Within PBEsol + defect scattering theory, an added Pt atom in CoSi2 (space group No. 225) (occupying a Co site after displacing its Co atom) (remark: not checked against measurements; less reliable, as a host atom has left its site; probably only metastable against splitting into two defects) is found to have a specific residual resistivity (dilute limit) of 8.92 μΩ cm per at.%.

Within DFT (PBEsol), Mg impurity at the Σ5 (310)[001] symmetric tilt grain boundary in face-centered cubic Rh (0.91 nm² per solute atom) (remark: the same calculation in r2SCAN missed its lab check) is found to have a solute binding energy at the most stable site relative to a substitutional site in bulk Rh, negative if bound of -0.58 eV.

Within r2SCAN + one-dimensional multiphonon theory with HSE06 coupling, As on N's site next to a vacancy of N in wurtzite GaN (space group P63mc) (net spin 1 μB at charge +2 and 0 μB at charge +1) (remark: one charge is never the lowest (negative U); one charge would lose its carrier to a band; from an extrapolated curve; other routes probably dominate; such values missed their lab check badly, and real capture can be far faster) is found to have a direct nonradiative multiphonon electron capture cross section at T = 300 K, initial charge state +2 of 2.9e-22 cm².

a shorted capacitor of tetragonal (P42/nmc) ZrO2 (100) between Ta-ended TaN(111) electrodes (8 cation planes thick, clamped to the polar phase's lattice, pseudocubic indices, fourfold axis in the plane along the polar phase's long axis, rock-salt TaN strained to fit the film, abrupt single-domain model) was studied in LDA on r2SCAN+rVV10 geometries (remark: not checked against measurements; an electrode reconstructed; an electrode reconstructed in the reference capacitor), where its energy relative to the same capacitor with the film in the polar phase equals -4 meV per formula unit.

the formation of 2 NH2* from N2H4* on Ru(10-15) with acac preadsorbed at an areal density of 1.8 nm⁻² (1.69 nm² cell, acac: acetylacetonate) was studied in harmonic transition-state theory on r2SCAN+rVV10//rev-vdW-DF2 (remark: the same calculation in rev-vdW-DF2 missed its lab check on clean surfaces' barriers; any barrier to entering the layer is left out), where its log10 of the reactive sticking coefficient at 300 °C, neglecting site blocking by the layer equals 0.0.

a free-standing (001) film of 6 cation layers cut from polar orthorhombic (Pca21) Hf0.5Zr0.5O2 (polar axis c, Hf and Zr in alternate planes, with 3 H2O taken up on each face per 26 Å² cell, faces named by its polarization as cut) was studied in r2SCAN+rVV10 (remark: not checked against measurements; the film left that phase as it relaxed, and what it became depends on the search), where its layer-resolved ECoN, cation layer 1 from the positive (P+) polar surface equals 6.7 and its layer-resolved ECoN, cation layer 6 from the positive (P+) polar surface equals 6.8.

the aqueous cleavage of the B-O bond of B(OH)F-OSi(OH)3 (a cluster model of borosilicate glass) by F⁻ with NH4⁺ (microsolvated by 3 additional H2O, c(preassociated etchant) = 1 mol/L, associative path) was studied in r2SCAN-D4/SMD//B3LYP-D4 (remark: this method missed its lab check; rough, as its top isn't a saddle), where its maximum Gibbs energy rise from the reactants or any minimum to a later transition state at 25 °C equals 70.8 kJ/mol and its common logarithm of the transition-state theory (TST) rate per bond per second with 1 molar pre-associated etchant at 25 °C equals 0.4.

(Zn, Ge)-codoped w-GaN with Zn on 25% and Ge on 25% of cation sites (fully relaxed, single Ga24Zn12Ge12N48 SQS) was studied in hybrid DFT (HSE06) (remark: not checked against measurements), where its open-circuit longitudinal sound velocity along the c axis equals 7.90 km/s.

A Ge vacancy (charge -1; spin moment 1 μB; 0.7 Å into the Si0.5Ge0.5 from the interface; nearest its centre are Ge at 2.0 Å, Ge at 2.0 Å and Si at 2.1 Å) in a stack of commensurately grown Si0.5Ge0.5 on the (001) surface of silicon was studied in PBEsol on HSE06 geometries (remark: atoms' shifts narrowly missed their lab check; one small model of the interface; includes a wider rearrangement of the stack; atoms move off their sites), where its mean initial-state Ge 2p core-level shift (CLS) in binding energy due to the defect for 2 atoms at 2.0 Å from its centre equals -0.08 eV, its mean initial-state Si 2p core-level shift (CLS) in binding energy due to the defect for 2 atoms at 2.1 Å from its centre equals -0.39 eV, its Ge 2p ΔBE due to the defect (initial state, single atom, r = 3.5 Å from the defect centre) equals -0.04 eV, its Ge 2p ΔBE due to the defect (initial state, single atom, r = 3.6 Å from the defect centre) equals -0.06 eV, its Si 2p ΔBE due to the defect (initial state, single atom, r = 3.7 Å from the defect centre) equals -0.11 eV and its Ge 2p ΔBE due to the defect (initial state, single atom, r = 3.7 Å from the defect centre) equals -0.22 eV.

A Ta_{Al} center in wurtzite AlN (net magnetization 0 μB (q = +2), 1 μB (q = +1)) was studied in HISS (remark: such values missed their lab check), where its reorganisation energy λ for q = +2, starting at the q = +1 equilibrium geometry equals 0.93 eV, its HR factor, q = +2, starting at the q = +1 geometry equals 19, its effective mode energy in charge state +2, one-dimensional +2/+1 configuration coordinate equals 41 meV, its reorganisation energy λ for q = +1, starting at the q = +2 equilibrium geometry equals 0.89 eV, its HR factor, q = +1, starting at the q = +2 geometry equals 20 and its effective mode energy in charge state +1, one-dimensional +2/+1 configuration coordinate equals 38 meV.

A surface Hf atom (bonded to 5 F and 2 O, and to N of the adsorbate; 1.1 Å below the adsorbate-free surface's top heavy atom) beside intact adsorbed Zr(NMe2)4 on fluorinated monoclinic HfO2(-111) surface (18.3 F/nm²) (surface coverage 0.76 nm⁻²) was studied in r2SCAN ΔSCF on r2SCAN+rVV10 geometries (remark: its lab check passed, but had no case like this; the surface is metastable, as it has a lower form; a bond of the surface opens; less sure for a transition metal in a compound), where its hafnium 4f7/2 core-electron binding energy shift (ΔCEBE) from the same level in the substrate equals 1.30 eV, its ΔBE_initial(Hf 4f7/2) vs. substrate peak equals 1.11 eV and its final-state term of ΔEB(Hf 4f7/2) relative to the substrate peak equals 0.19 eV.

Within optB88-vdW//rev-vdW-DF2, Co(CO)4* → Co(CO)3* + CO* on C2H5-precovered (3.3 nm⁻²) Al/Co-terminated CoAl(110) (supercell area of 0.91 nm²) (remark: the same calculation in rev-vdW-DF2 missed its lab check on clean surfaces' barriers; the barrier may be too high, as the path starts above the reactants' lowest state) is found to have a saddle-point energy with respect to the gaseous reactant of -3.25 eV.

An O atom (bonded to 2 Si at 1.62 Å with an angle of 128°; 3.1 Å from the defect's centre; 2.1 Å into the amorphous SiO2 from the interface) at an N dangling bond (backed by two Si) with O in place of the N (charge 0; 0.1 Å into the amorphous SiO2 from the interface) in a stack of nitrided SiO2 on Si0.75Ge0.25(110) strained to Si was studied in hybrid DFT (HSE06) (remark: one small model of the interface), where its ground-state intrinsic atomic orbital (IAO) charge on the oxygen atom equals -0.92 e.

ZrCp2Cl2 adsorbed on Si-terminated ZrSi2(021) (axes c < a < b) was studied in rev-vdW-DF2, where its change in zero-point energy upon adsorption equals 0.01 eV, its net adsorbate charge (Bader partitioning of the electron density) equals -0.26 e, its adsorbate-induced work function change, one adsorbate per 1.53 nm² equals -0.98 eV and its wavenumber of the stiffest harmonic adsorbate mode equals 3159 cm^-1.

Zn substituting for Hf near the a-HfO2/a-InGa3Zn2O8 interface (in a-HfO2 at 2.5 Å from interface 2, site with 6 bonds to O, EF set at the a-InGa3Zn2O8 valence-band edge, against hcp Zn and hcp Hf phases) was studied in hybrid DFT (HSE06) (remark: one site in one model; a hybrid's energy for a metal is a doubtful reference; not checked against measurements), where its formation energy (q = -2) equals 11.53 eV.

gaseous WF4Cl (name: chlorotetrafluorotungsten) was studied in binary-encounter-Bethe (BEB) theory on G0W0 levels//ωB97X-D3(BJ) (remark: not checked against measurements), where its electron-impact TICS at 70 eV equals 11.4 Å², its electron-impact TICS at 100 eV equals 11.9 Å², its electron-impact TICS at 200 eV equals 10.5 Å², its electron-impact TICS at 500 eV equals 6.72 Å² and its electron-impact TICS at 1000 eV equals 4.23 Å².